Simulation summary

AlIrTeO6 (P42nm); HSE; magnetic moment 0.0 μ_B/atom
Ca8Mg2NiPt (P422); r²SCAN; magnetic moment 0.0 μ_B/atom
orthorhombic ScMgB₄ (Pmmm); r²SCAN; magnetic moment 0.0 μ_B/atom
tetragonal Ti₈CN₄ (P4̄m2); r²SCAN; magnetic moment 0.0 μ_B/atom
Tl4TiO3S (P21/m); r²SCAN+rVV10; magnetic moment 0.0 μ_B/atom
orthorhombic Si₂B₆As (Ccce); r²SCAN+rVV10; magnetic moment 0.0 μ_B/atom
rhombohedral NaAgIn₂Se₄ (R3m); r²SCAN+rVV10; magnetic moment 0.0 μ_B/atom
orthorhombic Ta₂NbB₂ (Cmmm); r²SCAN; magnetic moment 0.0 μ_B/atom
Ni2MnSeS2 (P63/mmc); r²SCAN; magnetic moment 0.0 μ_B/atom
tetragonal Ti₄Nb₂GaAlH₂ (I4/mmm); GGA-PBEsol; magnetic moment 0.0 μ_B/atom
monoclinic TlInGaI₃ (P2₁/m); r²SCAN+rVV10; magnetic moment 0.0 μ_B/atom
monoclinic BaPb₂Si₃O₉ (C2/c); r²SCAN; magnetic moment 0.0 μ_B/atom